DFT results

Crystal, System, Method, Remark, "Δφ (electrostatic potential in vacuum, above minus below) [mV]", in-plane rigid-layer mode frequency [cm⁻¹], LB mode frequency (rigid-layer approximation) [cm⁻¹]
monolayer of CdCl2 stacked on an identically oriented HfSe2 monolayer in the AbC AbC arrangement, "sites labeled bottom to top, uppercase for anions and lowercase for cations, strained to the same lattice parameter", optB86b-vdW, not checked against measurements, 59.6, 15.2, 29.4